First-principles data

| Crystal | Symmetry | Functional | Remark | Result | experiment |
|---|---|---|---|---|---|
| sodium germanide NaGe | P4/mmm, #123 | r2SCAN meta-GGA | - | theoretical density 3.94 g/cc; energy above the lowest-energy combination of other phases 234 meV atom⁻¹; cohesive energy per atom 2.46 eV atom⁻¹; total density of states (TDOS) at EF 0.38 per eV per atom | NaGe (monoclinic, P21/c): density 3.09 g/cm³ |
| Ba2CrSe2Br2 | I4/mmm | r2SCAN+rVV10 | - | net magnetic moment μ 0.00 μB/atom | - |
| PbBaBr2Cl2 | Pmc21, #26 | a learned potential, harmonic, on a structure that the potential relaxed and DFT didn't | - | lowest Γ-point optical phonon frequency from a machine-learned potential (negative if imaginary) -22 cm⁻¹; MLIP highest zone-center phonon frequency without the non-analytical correction 204 cm⁻¹; lowest cell-doubling zone-boundary phonon frequency (MLIP, imaginary modes shown as negative) -19 cm⁻¹; imaginary soft-mode frequency from an ML potential (most negative value, 0 if none) -22 cm⁻¹; maximum phonon frequency (machine-learning potential) 226 cm⁻¹ | - |
| calcium lead bromide CaPb2Br6 | Immm, #71 | HSE06 hybrid DFT | - | calculated band gap 3.91 eV | - |
| RbPt4Si3 | P4/mmm | r2SCAN meta-GGA | - | theoretical density 9.81 g/cc; energy above the lowest-energy combination of other phases 110 meV atom⁻¹; cohesive energy per atom 5.28 eV atom⁻¹; total density of states (TDOS) at EF 0.31 per eV per atom | - |
| sodium rhodium fluoride NaRhF4 | Cmmm, #65 | HSE06 hybrid DFT | - | calculated smallest direct gap 3.51 eV | - |
| thallium scandium gallium oxide TlScGa2O6 | Cm, #8 | DD-r2SCANH with spin-orbit coupling | - | calculated band gap 3.95 eV | - |
| lithium magnesium titanium oxide Li2MgTiO4 | I-4, #82 | r2SCAN meta-GGA | - | maximum electromechanical coupling coefficient k_t² 1.7 %; d33,max 3.5 pC/N; e33,max 0.41 C/m2; largest thin-film transverse piezoelectric coefficient e31,f 0.36 C/m2; maximum piezoelectric voltage constant g33 57.7 mV m/N; highest thin-film figure of merit for energy harvesting (e31,f²/ε) 2.2 GPa | - |
| ScTeCl | C2/m, #12 | r2SCAN+rVV10 | or more | hole effective mass in the heaviest direction 50 m_0 | - |
| palladium hydride PdH | Fm-3m, #225 | DFT (PBEsol) | - | intrinsic resistivity at 300 K 46.3 micro-ohm cm | - |
| InZnPS | Pmn21, #31 | a calculation of effective masses (r2SCAN on HSE06's structure, without spin-orbit coupling) | - | minimum eigenvalue of the hole effective-mass tensor 0.17 m_0; hole effective mass in the heaviest direction 15.46 m_0; separation ΔE between the top valence band and the next lower band at the hole band edge 0.95 eV; minimum energy separation to the next conduction band for states near the CBM 0.85 eV; minimum splitting between the top two valence bands near the VBM 0.25 eV; larger of mean me* and mean mh* at the r²SCAN level 0.42 m_0 | - |
| BaSrTi2N4 | P4mm | r2SCAN, of the electrons alone, at long wavelengths | - | refraction index 2.732; birefringence 0.214 | - |
| TlGeBr2Cl | Cm, #8 | r2SCAN+rVV10 | - | theoretical density 4.86 g/cc; energy above the lowest-energy combination of other phases 46 meV atom⁻¹; cohesive energy per atom 2.96 eV atom⁻¹ | - |
| Tl4CaF6 | R-3c | r2SCAN meta-GGA | - | high-frequency dielectric constant 3.42; lowest optic-mode frequency ω_opt,min -11 cm⁻¹; frequency of the highest phonon mode 384 cm⁻¹ | - |
| NaGeP | R3m, #160 | r2SCAN meta-GGA | - | high-frequency dielectric constant 9.00 | - |
| yttrium zinc nitride YZn3N3 | P63/mmc, #194 | r2SCAN meta-GGA | - | volume per atom 12.3 Å^3/atom | - |